First-principles data

compound	space group	case	observed	method	remark	calculated bandgap [eV]
In₇GaSe₄S₄	#156	+3% biaxial strain in the (0001) plane	-	evGW0@r2SCAN	-	1.0
NaTaO₃	#63	-	NaTaO3 (Pnma): band gap 3.91 eV	DFT-HSE06	-	3.9
SnGeO₃	#63	-	-	LAK	-	0.6
P3S3O2	I4/mmm	-	-	r2SCAN+D3(BJ)	-	0.0
Cs₂MgCdP₂	#115	-	-	HLE17	-	1.5
gamma-TiCu	-	-	-	DFT-HSE06	-	0.0
Y₃AgCd₂	#164	-	-	TM	-	0.0
La2NiO4	I4/mmm	+3% uniaxial strain along [001]	unstrained La2NiO4 (K2NiF4 type, I4/mmm): band gap 4.0 eV	DFT-PBEsol	not the ground state	0.0
Mg₂MoInO₆	#146	+1% biaxial strain in the (0001) plane	-	PBEsol+DMFT	-	0.0
Ir₃Te₄	#166	-	-	DFT-PBEsol	-	0.0
BClBrI	#11	-0.5% biaxial strain in the (010) plane	-	evGW0@r2SCAN	-	6.7
TaIr₂	#227	-	-	vdW-DF-cx	-	0.0
Mn₃ZnSeTe₃	#156	on the lattice of Cd3ZnSeTe3	-	DFT-PBEsol	doubtful: the gap is so narrow that the bands may be crossed or inverted	0.0
Ga7AlAs2Sb6	Pm	-	-	PBE0-1/3	-	1.4
MgCrH6	R-3	-	-	OFR2	-	0.0
MnMoO₄	#125	-	-	LAK	not the ground state	1.1